DFT results

With r2SCAN+rVV10 with HSE06 band edges, we obtain for the PbCl2 (001)/In6S7 (001) interface a valence band step from In6S7 to PbCl2 of -2.11 eV and a conduction band step from In6S7 to PbCl2 of 1.45 eV. Calculations on the Be2C (111)/RbTbSe2 (0001) interface with r2SCAN+rVV10 with HSE06 band edges (remark: 4f levels left out) yield a valence band step from RbTbSe2 to Be2C of -1.95 eV and a conduction band step from RbTbSe2 to Be2C of -2.58 eV. With r2SCAN+rVV10, we obtain for NdOBr (001) on MgGeAs2 (100) an ideal work of separation of 0.338 J/m^2, a shortest nearest-neighbor distance across the interface of 2.98 Å and an interfacial dipole of -0.113 eV. With r2SCAN, we obtain for the scandium titanium nitride ScTi4N5 (space group Immm, orthorhombic) a modulus of rigidity of 195 GPa and a Young's modulus E of 473 GPa. Calculations on Mo (100) on YPO4 (110) with r2SCAN+rVV10 (remark: this method failed a lab check: work of separation) yield an ideal work of separation of 1.36 J/m^2. Calculations on tetragonal ZrO2 (100) on CrSi2 (10-10) with r2SCAN+rVV10 yield a shortest nearest-neighbor distance across the interface of 1.73 Å. Calculations on Mg (0001) on Pt (111) with r2SCAN+rVV10 yield an ideal work of separation of 3.87 J/m^2, a shortest nearest-neighbor distance across the interface of 2.47 Å and a work function of Mg minus that of Pt of -1.97 eV. With r2SCAN+rVV10, we obtain for Cmcm TiSi2(010) on Fd-3m Bi2Ir2O7(100) an ideal work of separation of 2.76 J/m^2, a shortest nearest-neighbor distance across the interface of 1.76 Å and a work function of TiSi2 minus that of Bi2Ir2O7 of -0.664 eV. With r2SCAN+rVV10, we obtain for P6/mmm YGa2(0001) on P63/mmc Ru(0001) an ideal work of separation of 3.74 J/m^2, a shortest nearest-neighbor distance across the interface of 2.46 Å and a work function of YGa2 minus that of Ru of -0.626 eV. Calculations on Fm-3m Co(111) on Cmcm NbB(001) with r2SCAN+rVV10 yield an ideal work of separation of 4.34 J/m^2, a shortest nearest-neighbor distance across the interface of 2.09 Å and a work function of Co minus that of NbB of 1.68 eV. With r2SCAN+rVV10, we obtain for Fm-3m Au(100) on Pbcn MgTe2O5(010) a shortest nearest-neighbor distance across the interface of 2.46 Å and an interfacial dipole of 0.489 eV. Calculations on TiAl (101) on TiGe2 (001) with r2SCAN+rVV10 yield an ideal work of separation of 3.60 J/m^2, a shortest nearest-neighbor distance across the interface of 2.63 Å and a work function of TiAl minus that of TiGe2 of 0.133 eV. With HSE06+SOC, we obtain for the In0.3125Ga0.6875As0.3125Sb0.6875/InxGa1−xSb (x = 0.0625) heterojunction (substrate: InAs(001)) a valence band step from In0.0625Ga0.9375Sb to In0.3125Ga0.6875As0.3125Sb0.6875 of -0.141 eV and a calculated energy gap of In0.0625Ga0.9375Sb of 0.516 eV. With r2SCAN, we obtain for intermetallic Sc11Ir4 (space group Fm-3m, cubic) a r2SCAN work of adhesion to Cu(111) of 2.56 J/m^2. Calculations on Mo5Si3 (100) on TiW (100) [bcc (100)] with r2SCAN+rVV10 yield an ideal work of separation of 4.53 J/m^2, a shortest nearest-neighbor distance across the interface of 2.36 Å and a work function of Mo5Si3 minus that of TiW of 0.704 eV. With HSE06 with r2SCAN's spin-orbit shift, we obtain for 1L-WSSe/1L-WSeTe a calculated energy gap of WSeTe of 1.49 eV and a calculated energy gap of WSSe of 1.90 eV. Calculations on TiSi2 (010) (Fddd) deposited on Ba2SnO4 (001) with r2SCAN+rVV10 with HSE06 band edges (remark: this method failed a lab check: a barrier's change between two metals on one substrate) yield a Schottky barrier Φn of 0.565 eV and a Schottky barrier Φp of 3.86 eV. With r2SCAN+rVV10, we obtain for Zr3Te (110) on PtSn (10-10) an ideal work of separation of 3.46 J/m^2, a shortest nearest-neighbor distance across the interface of 2.64 Å and a work function of Zr3Te minus that of PtSn of -0.962 eV. With r2SCAN+rVV10, we obtain for LuIr2 (100) on ferroelectric orthorhombic ZrO2 (100) (remark: this method failed a lab check: work of separation) an ideal work of separation of 2.30 J/m^2. Calculations on C2/m As2Te3(100) on R-3m NaYS2(0001) with r2SCAN+rVV10 with HSE06 band edges yield a valence band step from NaYS2 to As2Te3 of 0.141 eV and a conduction band step from NaYS2 to As2Te3 of -2.37 eV. Calculations on Fd-3m Si(100) on Fd-3m La2Sn2O7(100) with r2SCAN+rVV10 with HSE06 band edges yield a valence band step from La2Sn2O7 to Si of 2.36 eV and a conduction band step from La2Sn2O7 to Si of -0.960 eV. With r2SCAN+rVV10 with HSE06 band edges, we obtain for the HfGeO4 (001)/AlN (10-10) interface a valence band step from AlN to HfGeO4 of -1.89 eV and a conduction band step from AlN to HfGeO4 of -1.29 eV. With r2SCAN+rVV10 with HSE06 band edges, we obtain for PtSeTe on WSeTe a conduction band step from WSeTe to PtSeTe of -0.434 eV. With r2SCAN+rVV10, we obtain for 1L-ZrNI/1L-PbI2 a binding energy per unit area of 10.9 meV Å⁻², a vdW gap width of 3.80 Å and an interfacial dipole of -0.00194 eV. Calculations on Hf (10-11) deposited on AlAs (110) with r2SCAN+rVV10 with HSE06 band edges (remark: this method failed a lab check: a barrier's change between two metals on one substrate) yield a Schottky barrier Φn of 0.588 eV and a Schottky barrier Φp of 1.39 eV. With r2SCAN+rVV10 with HSE06 band edges, we obtain for Ni3Ge (110) deposited on YNbO4 (010) (remark: this method failed a lab check: a barrier's change between two metals on one substrate) a Schottky barrier Φn of 0.834 eV and a Schottky barrier Φp of 4.35 eV. Calculations on Fe2B (101) on NiSi (011) with r2SCAN+rVV10 yield an ideal work of separation of 4.01 J/m^2, a shortest nearest-neighbor distance across the interface of 2.11 Å and a work function of Fe2B minus that of NiSi of -0.543 eV. With r2SCAN+rVV10, we obtain for Pnnm RuP2(001) on P21 HfZrO4(102) [ferroelectric hafnia (210)], fit 3 an ideal work of separation of 1.37 J/m^2, a shortest nearest-neighbor distance across the interface of 1.72 Å and an interfacial dipole of 1.47 eV. With r2SCAN+rVV10 with HSE06 band edges, we obtain for 1L-BiClTe/1L-SnSb2Te4 a conduction band step from SnSb2Te4 to BiClTe of -0.00511 eV. With r2SCAN+rVV10, we obtain for I4/mmm HfH2(101) on Fm-3m Cu(111), fit 2 an ideal work of separation of 2.64 J/m^2, a shortest nearest-neighbor distance across the interface of 1.79 Å and a work function of HfH2 minus that of Cu of -1.23 eV. Calculations on PrOI (001) on AlAs (110) with r2SCAN+rVV10 yield an ideal work of separation of 0.168 J/m^2, a shortest nearest-neighbor distance across the interface of 3.80 Å and an interfacial dipole of -0.0777 eV. With r2SCAN+rVV10, we obtain for Ta (110) on Zr3GeO8 (101), fit 2 (remark: this method failed a lab check: work of separation) an ideal work of separation of 2.51 J/m^2.